OH-terminated α-cristobalite SiO₂(101), 4.9 single SiOH/nm², reaction O-Fe(iPr-amd)* + H2 → O-FeH* + HiPr-amd (co-reactant's ligand exchange; following O-H* + Fe(iPr-amd)2 → O-Fe(iPr-amd)* + HiPr-amd; the grafted Fe is bonded to one O and one OH of the surface; iPr-amd = N,N'-diisopropylacetamidinato), in-plane supercell area 1.63 nm² | transition-state theory on HSE06-D3(BJ)//r²SCAN+rVV10 (remark: r2SCAN+rVV10 missed its lab check on barriers; a lower path may exist; the products lie above the transition state) | log10 r (r in s⁻¹ per free site), from the gas phase at 1 Torr and 100 °C -5.1 | log10 r (r in s⁻¹ per free site), from the gas phase at 1 Torr and 200 °C -3.2 | log10 r (r in s⁻¹ per free site), from the gas phase at 1 Torr and 300 °C -2.0 | log10 r (r in s⁻¹ per free site), from the gas phase at 1 Torr and 400 °C -1.1
H-terminated Ge(111) (one H per surface Ge atom), etch step (*Ge)GeHF2 + HCl(g) → *GeH + GeHClF2(g) (HCl breaking the last Ge-Ge back bond), A_cell = 1.25 nm² | transition-state theory on RPBE//r²SCAN+rVV10 (remark: r2SCAN+rVV10 missed its lab check on barriers) | log₁₀ of the barrier-crossing rate (s⁻¹ per free site) from the gas phase at 25 °C and 1 Torr -26.6 | log₁₀ of the barrier-crossing rate (s⁻¹ per free site) from the gas phase at 250 °C and 1 Torr -13.9 | log₁₀ of the barrier-crossing rate (s⁻¹ per free site) from the gas phase at 600 °C and 1 Torr -6.9